Calculated properties

Compound & Space group & Method & Bulk modulus [GPa] \\
\hline
BaSrGa4Te8 & C222 & MACE-MPA-0 (machine-learned potential) & 22 \\
NbVO4 & #51 & GGA-PBEsol & 115 \\
PbCaTe2 & #123 & r2SCAN meta-GGA & 41 \\
Hg3Mg2CaO6 & #12 & MACE-MPA-0+D3(BJ) (machine-learned potential) & 88 \\
InAt3 & #12 & PET-MAD-S 1.6+D3(BJ) (machine-learned potential) & 21 \\
Au2Y2SiGe & #8 & r2SCAN meta-GGA & 96 \\
Al2NiW & #225 & PET-OMat-S (machine-learned potential) & 164 \\
Ru2Cr & #194 & PET-OMat-S (machine-learned potential) & 271 \\
Na2TeI6 & #148 & HSE06+D3 & 8 \\
Co4Cu & I4/m & MEAM (force field) & 168 \\
Ni3PtSi4 & Pm & r2SCAN meta-GGA & 183 \\
CdC2N2S2 & #15 & PET-MAD-S 1.6 (machine-learned potential) & 13 \\